Calculated properties

Q: What does DFT-PBEsol give for a (001) slab of CrFeAs (P4/nmm, no. 129) (slab thickness = 11.7 Å) (remark: doubtful)?
A: The E_vac − EF is 3.87 eV.

Q: What does GLLB-SC give for BaCO3 (Pnma, no. 62)?
A: The calculated band gap Eg is 8.04 eV.